Calculations on an I substitutional in diamond-cubic Ge in Fd-3m, #227 (defects of charge +1 at 1 × 10²⁰ cm⁻³, no scattering by free electrons or holes) with PBEsol (partly with r²SCAN force constants) + T-matrix and Boltzmann transport (remark: the same calculation in r2SCAN missed its lab check on dopants that give free carriers; rough, as its electronic state depends on the k-points; the host's gap nearly or wholly closes in this functional; the force constants are rough) yield a lattice thermal conductivity at 300 K (free paths limited by boundaries to 20 nm) of 5.20 W/(m K), a lattice thermal conductivity at 300 K (free paths limited by boundaries to 100 nm) of 8.50 W/(m K) and a lattice thermal conductivity at 300 K (free paths limited by boundaries to 1000 nm) of 12.4 W/(m K).

Calculations on As_P substitutional defect at a 30° Shockley partial with In core in InP in F-43m, #216 (Burgers vector 1/6⟨112⟩, line along ⟨110⟩, glide plane (111), core structure: glide set, with its core atoms paired along the line, one defect per 16.7 Å of line) with HSE06 on r²SCAN geometries (remark: the same calculation in r2SCAN missed its lab check in Si) yield a binding energy to the dislocation (positive if they attract, charge 0) of 0.11 eV.

Calculations on the reaction CHC(O)CHC(O)O* + O* → CC(O)CHC(O)O* + OH* on Rh(100) with r²SCAN+rVV10//rev-vdW-DF2 (remark: the same calculation in rev-vdW-DF2 missed its lab check) yield an activation barrier from the separately adsorbed reactants of 1.17 eV.

With harmonic transition-state theory on rev-vdW-DF2, we obtain for the reaction HfCpCl* → HfCl* + (Cp)* on Hf/N-terminated HfN(100) (remark: this method missed its lab check on barriers; only an estimate, as no saddle converged) a log10 of the forward rate constant in s⁻¹ (200 °C) of -7.1, a log10 of the forward rate constant in s⁻¹ (300 °C) of -3.4, a log10 of the forward rate constant in s⁻¹ (400 °C) of -0.8 and a log10 of the backward rate constant in s⁻¹ (300 °C, per site at unit coverages) of 6.7.

Calculations on the band of the Ga-H stretch of GaH bonded to three N (2 modes per cell) at the reacting site before the step H* + H* → H2(g) (at two neighbouring top atoms (Ga-H and Ga-H); with H on three top atoms in four) on H-covered GaN(0001) (1.0 nm² cell) with r²SCAN+rVV10 yield a mean length of the stretching bonds of 1.549 Å and a Cartesian force constant between the bond's two atoms (along the bond) of 13.1 eV/Å².

With ωB97M-V/C-PCM//B3LYP-D4, we obtain for H3PO4-mediated hydrolytic scission of the Si–O bond in aqueous SiF3-OZr(OH)3 (a molecular model of zirconium silicate) (3 added explicit waters, c(etchant) = 1 mol/L, along the associative path) (remark: this method missed its lab check; includes the metal's uptake of water; the metal may hold too few waters; forms with a further bridge, which can be much lower, were left out) a Gibbs energy of the reactant complex relative to the separated reactants (25 °C) of -55.8 kJ/mol, a Gibbs energy of the first transition state relative to the separated reactants (Si-O forms and 2 H transfers, 25 °C) of -22.4 kJ/mol, a Gibbs energy of the first intermediate relative to the separated reactants (adduct, 25 °C) of -49.6 kJ/mol, a Gibbs energy of the second transition state relative to the separated reactants (H transfer, 25 °C) of -30.7 kJ/mol, a Gibbs energy of the second intermediate relative to the separated reactants (adduct, 25 °C) of -40.8 kJ/mol and a Gibbs energy of the third transition state relative to the separated reactants (Si-O breaks, 25 °C) of -19.0 kJ/mol.

With PBEsol, we obtain for Sb 4-atom cluster supported on TiN(111) with a complete O layer occupying the next layer of N sites (without surface reaction) (remark: the same calculation in r2SCAN+rVV10 missed its lab check; an idealized termination; the flat form isn't level) an energy of the heaped or upright form less the flat-lying form of -0.87 eV.

With RPBE//rev-vdW-DF2, we obtain for CH2OH(ads) → CHOH(ads) + H(ads) on Al/Cu-terminated η2-CuAl(001) in the b < c < a axis setting an activation barrier from the adsorbed reactant of 1.67 eV.